Simulation summary

Calculations on tetragonal BaCaZn [#123] with PET-OMAD-S (machine-learned potential) yield a ΔHf of -0.10 eV atom⁻¹.